formula & case & method & remark & log10 of the number of barrier crossings per second per free site from the gas at 1 Torr, 400 °C & log10 of the number of barrier crossings per second per free site from the gas at 1 Torr, 600 °C & log10 of the number of barrier crossings per second per free site from the gas at 1 Torr, 800 °C & log10 of the number of barrier crossings per second per free site from the gas at 1 Torr, 1000 °C & log10 of the rate constant in s⁻¹ from the adsorbed state at 400 °C & log10 of the rate constant in s⁻¹ from the adsorbed state at 600 °C \\
\hline
chlorine-covered silicon (001) 2×1 surface & reaction GeCl2(g) + Cl* → GeCl3* (insertion in a surface bond) at a surface Ge atom next to Ge, 2.36 nm² supercell & transition-state theory on rev-vdW-DF2//r²SCAN+rVV10 & not checked against measurements & -2.0 & -1.2 & -0.7 & -0.4 & 7.0 & 8.1 \\